Computed values

crystal, space group, case, method, lattice thermal conductivity in its best direction at 150 K by the Boltzmann equation in r2SCAN [W/(m K)], mean lattice thermal conductivity with one isotope of each element at 150 K by the Boltzmann equation in r2SCAN [W/(m K)], share of the heat-carrying phonons' scattering that is by four-phonon collisions at 150 K by the Boltzmann equation in r2SCAN [%], free path beyond which half of the heat is carried at 150 K by the Boltzmann equation in r2SCAN [nm], lattice thermal conductivity along a at 150 K by the Boltzmann equation in r2SCAN [W/(m K)], lattice thermal conductivity along b at 150 K by the Boltzmann equation in r2SCAN [W/(m K)]
tetragonal Cd2 Hg1 Se4 Zn1, P4̄2m, temperature: 150, r2SCAN+rVV10, 3.19, 3.12, 26.3, 24.0, 2.99, 2.99